According to r2SCAN+rVV10, the reaction Br* + H* → HBr(g) (recombinative desorption) at facing atoms of two dimer rows (Ge-Br and Sn-H) on otherwise uncovered germanium (001) surface with 2×1 periodicity (in-plane supercell area 2.56 nm²) has a R(Br-H) in the transition-state geometry, new bond of 1.57 Å, a transition-state interatomic distance of the Sn–H bond broken in the reaction of 2.26 Å, a transition-state interatomic distance of the Ge–Br bond broken in the reaction of 2.79 Å and a lower-bound estimate of the transition structure's imaginary frequency of 41 1/cm.